DFT results

compound & space group & case & theory & result & measured \\
\hline
Sr3B2S6 & C2/c, no. 15 & - & HSE06 & calculated least direct gap 3.35 eV; calculated band gap with spin-orbit coupling 3.30 eV & - \\
cinnabar-type mercuric telluride & - & - & HSE06+D3 & energy of formation -0.18 eV/atom & HgTe (F-43m): formation enthalpy -7.6 kcal/mol (298 K) \\
Ta2CuTe4 & C2/m, no. 12 & - & r2SCAN & volume 23.9 Å³/atom & - \\
IrNiMg2O6 & R3, no. 146 & - & r2SCAN & shear modulus 85 GPa; Young's modulus 217 GPa & - \\
Ti12Sn3O29(CO3) & P1 & no spin & r2SCANh & volume 10.5 Å³/atom & - \\
ZnC4H2O4·2H2O(11-1) surface & P2_1/c, no. 14 & - & r2SCAN+rVV10 & surface energy 0.28 J/m2 & - \\
ZnCdMg2S4 & I-42m, no. 121 & neutral Zn-site vacancy, zinc-rich environment & r2SCAN+rVV10 & defect formation energy 4.92 eV & - \\
RuCo(111) surface & Pmma, no. 51 & - & r2SCAN & surface energy 2.65 J/m2 & - \\